AgRbS4Sb2 (C2/c) by r2SCAN+rVV10 -> volume 27.8 Å³/atom
As4Ni7Zr3 (C2/m) by r2SCAN meta-GGA -> volume 13.9 Å³/atom
Au4Ba2Sr3 (P2_1/c) by r2SCAN meta-GGA -> volume 32.9 Å³/atom
AcCa2PaSb4 (P2/m) by r2SCAN+rVV10 -> volume 33.2 Å³/atom
Ca6Sn2Ge (P-62m) by r2SCAN meta-GGA -> volume 30.8 Å³/atom
Pt9Y2Zr (P4/mmm) by r2SCAN meta-GGA -> volume 16.9 Å³/atom
AmBaO8P2 (C2/c) by r2SCAN meta-GGA -> volume 12.9 Å³/atom
MnSc2TiO6 (R3) by r2SCAN+U -> volume 11.3 Å³/atom
K4Np3S8Sc (R-3m) by r2SCAN+rVV10 -> volume 26.0 Å³/atom
Br12HgMn5 (C2/m) by r2SCAN+U+rVV10 -> volume 27.4 Å³/atom
Rh2Sn4Y (Pnma) by r2SCAN meta-GGA -> volume 20.9 Å³/atom
La5Zn (P4/mmm) by r2SCAN meta-GGA -> volume 34.5 Å³/atom